Computed values

Formula	System	Method	Remark	Result
2D GeSe (monolayer, SnS prototype)	at -1% biaxial strain, relaxed from a polar start	DFT (PBEsol)	not checked against measurements	computed band gap 0.69 eV
gas-phase reaction In(C5Me5) → In + C5Me5	-	a collision-limit estimate on ωB97M-V//PBE0-D3(BJ)	not checked against measurements; spin-orbit coupling is treated only roughly	upper bound on log10(k∞/s⁻¹) at 200 °C -12.1; upper bound on log10(k∞/s⁻¹) at 300 °C -6.9; upper bound on log10(k∞/s⁻¹) at 400 °C -3.3
Si2H6 on the fully Si–OH terminated 4H-SiC(0001) surface	coverage 1.02 per nm², intact	r2SCAN+rVV10	an idealized termination; some Bader basins are ill defined	adsorbate charge state from Bader charge analysis (net charge, electron gain negative) 0.02 e
elementary step MoO2I2* + * → MoOI2* + O* on Mo(110)	-	rev-vdW-DF2	it probably has a faster way to split	length of the breaking Mo-O bond in the transition state 2.69 Å; rigid-slab imaginary frequency at the first-order saddle point, given as a positive number 40 cm⁻¹; transition-state net Bader charge of the adsorbate -2.39 e; ZPE correction to the forward barrier -0.02 eV
gas-phase reaction Si(NMe2)2 → Si(NMe2) + NMe2	-	a collision-limit estimate on r2SCAN-D4//PBE0-D3(BJ)	not checked against measurements	upper bound on log10(k∞/s⁻¹) at 200 °C -15.5; upper bound on log10(k∞/s⁻¹) at 300 °C -9.4; upper bound on log10(k∞/s⁻¹) at 400 °C -5.2
H2O adsorbed on bare In0.5Ga0.5As(110)	coverage 0.69 per nm², intact	RPBE-D3//r2SCAN+rVV10	the same calculation in r2SCAN+rVV10 missed its lab check; the alloy is an ordered stand-in	binding energy to the surface (negative if bound) -0.68 eV
non-polar orthorhombic (Pbcn) Hf0.5Zr0.5O2 with S on 3.12% of the anion sites	stress-free, one quasi-random Hf16Zr16O62S2 cell	HSE06 on r2SCAN+rVV10 geometries	not checked against measurements	energy of the highest filled state with respect to the polar Pca2_1 phase's, with the anions as the alignment reference -0.36 eV; conduction band edge relative to that of the polar Pca21 phase, with levels aligned at the anions 0.16 eV
reaction CH3C(CH2)C(CH3)CH3* → dmbd* + H* on Ru(0001)	dmbd: 2,3-dimethylbutadiene	optB88-vdW//rev-vdW-DF2	not checked against measurements	reaction energy for separately adsorbed reactants and products -0.43 eV